DFT results

C (space group Fd-3m), interstitial Zn, charge -1, 1 unpaired electron | hybrid DFT (HSE06) (remark: from a small supercell, whose images affect the defect strongly) | dNN(Zn–C): 1.74 Å | spring constant for stretching between zinc and the closest carbon atom: 29.7 eV/Å² | distance between Zn and its 2nd closest neighboring C atom: 1.76 Å | radial Zn–C force constant kr (2nd closest neighbouring C atom): 22.5 eV/Å² | d(Zn–C) for the 3rd nearest C atom: 1.77 Å | k_stretch(Zn–C) for the 3rd nearest C: 26.1 eV/Å²
amorphous In-Ga-Zn oxide (In:Ga:Zn = 2:1:3), O atom (bonded to 1 In and 3 Zn; 3.36 Å from the defect) at interstitial H (charge +1; as a hydroxyl; nearest metals In at 2.3 Å, Zn at 2.5 Å, In at 2.6 Å, Zn at 3.0 Å and In at 3.1 Å) | HSE06 on r2SCAN geometries (remark: such values missed their lab check; a learned potential made the glass) | ¹⁷O quadrupole coupling C_Q (eQV_zz/h): 1.84 MHz